DFT results

MgCd2SeTe2 in P3m1, #156 (-0.8% uniaxial strain parallel to [1-100]) was studied in PBEsol, where its lowest optical phonon frequency at Γ (imaginary shown as negative) equals 27.11 cm-1.
Within PBEsol, MgGeN2 in P3m1, #156 ((0001)-plane biaxial strain: -0.5%) is found to have a lowest optical phonon frequency at Γ (imaginary shown as negative) of 152.7 cm-1.
Within LDA, LaHg2 in P6/mmm, #191 is found to have a lowest optical phonon frequency at Γ (imaginary shown as negative) of 49.58 cm-1.
InAs ((001)-plane biaxial strain: -0.8%) was studied in PET-OMAD-S+D3(BJ) (machine-learned potential), where its lowest optical phonon frequency at Γ (imaginary shown as negative) equals 219.0 cm-1.
Zn4HfSiO8 in I-4, #82 was studied in SevenNet-l3i5+D3(BJ) (machine-learned potential), where its lowest optical phonon frequency at Γ (imaginary shown as negative) equals 76.04 cm-1.
Within PBE, Ge in P4_32_12, #96 (+1.2% uniaxial strain parallel to [110]) is found to have a lowest optical phonon frequency at Γ (imaginary shown as negative) of 49.76 cm-1.
Mg2FeVO6 in P4/mmm was studied in PET-OMat-S (machine-learned potential), where its lowest optical phonon frequency at Γ (imaginary shown as negative) equals -363.2 cm-1.
Within PET-OMAD-S (machine-learned potential), NbTa5C6 in P-3m1, #164 is found to have a lowest optical phonon frequency at Γ (imaginary shown as negative) of 68.38 cm-1.
half-Heusler TiNiSi was studied in PBEsol, where its lowest optical phonon frequency at Γ (imaginary shown as negative) equals 304.3 cm-1.
IrO2 in P4_2/mnm, #136 was studied in vdW-DF-C09, where its lowest optical phonon frequency at Γ (imaginary shown as negative) equals 152.3 cm-1.
Within PBE+D3, ZnAl in R-3m, #166 (remark: doubtful: the result may have an error that comes from the set-up or the analysis) is found to have a lowest optical phonon frequency at Γ (imaginary shown as negative) of 173.1 cm-1.
Within PET-OMAD-S (machine-learned potential), TlCN2 in P6_3/mmc, #194 is found to have a lowest optical phonon frequency at Γ (imaginary shown as negative) of 27.94 cm-1.